Simulation summary

compound	space group	case	theory	result
CoNiGa₂	P4/mmm	SL with (m, n) = (4, 4)	DFT (LDA)	density of states within about 0.4 eV of the Fermi level 0.548 states/eV per atom
Zn₂VSe₄	I-4	-	optB88-vdW	density of states within about 0.4 eV of the Fermi level 0.312 states/eV per atom; spin polarisation near the Fermi level 98.55 %; largest spin moment on one atom 1.222 μB
Zr₂Ti₂IrCu	P4/mmm	SL with (m, n) = (1, 1)	DFT-HSE06	density of states within about 0.4 eV of the Fermi level 0.419 states/eV per atom
Pd6AlIn	R-3m	2 + 2 superlattice	DFT-PBEsol	density of states within about 0.4 eV of the Fermi level 0.757 states/eV per atom; shear modulus (Hill average) 52.05 GPa; Young's modulus (Hill average) 142.6 GPa; Poisson's ratio (Hill average) 0.369; longitudinal speed of sound in a polycrystal 4.816 km/s; transverse speed of sound in a polycrystal 2.193 km/s
SrCuO2	Cmcm	-	r2SCAN+rVV10	density of states within about 0.4 eV of the Fermi level 0.176 states/eV per atom
Ti2Co2SiGe	Pmc21	4 + 4 superlattice	optPBE-vdW	density of states within about 0.4 eV of the Fermi level 0.771 states/eV per atom
HfVSe2S2	P3m1	4 + 4 superlattice	rMS-RPBEl	density of states within about 0.4 eV of the Fermi level 0.387 states/eV per atom; spin polarisation near the Fermi level 76.38 %; largest spin moment on one atom 1.417 μB
LaRuIrAsSi	P4mm	2 + 2 superlattice	optB88-vdW	density of states within about 0.4 eV of the Fermi level 0.483 states/eV per atom
Mn₂Ir₅Rh₅	Pmmm	SL with (m, n) = (1, 1)	DFT-r2SCAN	density of states within about 0.4 eV of the Fermi level 0.951 states/eV per atom; spin polarisation near the Fermi level 26.51 %; largest spin moment on one atom 3.463 μB
TaFe₂Pt	P4/mmm	-	DFT (LDA)	density of states within about 0.4 eV of the Fermi level 0.969 states/eV per atom; spin polarisation near the Fermi level -44.43 %; largest spin moment on one atom 1.473 μB
TaVIr₂	P4/mmm	SL with (m, n) = (3, 3)	DFT-r2SCAN	density of states within about 0.4 eV of the Fermi level 0.899 states/eV per atom
Mn₂CoNi	Cmmm	-	DFT-r2SCAN	density of states within about 0.4 eV of the Fermi level 1.124 states/eV per atom; spin polarisation near the Fermi level 2.44 %; largest spin moment on one atom 3.176 μB
MoPt2-type VPt₂	Immm	-	WC	density of states within about 0.4 eV of the Fermi level 0.725 states/eV per atom
MnFeW₂P₄	P-6m2	SL with (m, n) = (2, 2)	WC	density of states within about 0.4 eV of the Fermi level 0.593 states/eV per atom; spin polarisation near the Fermi level -9.88 %; largest spin moment on one atom 1.769 μB
TlInSb₄	P6/mmm	SL with (m, n) = (1, 1)	WC	density of states within about 0.4 eV of the Fermi level 0.472 states/eV per atom
NiPtZn₆	P4/mmm	SL with (m, n) = (1, 1)	AM05	density of states within about 0.4 eV of the Fermi level 0.272 states/eV per atom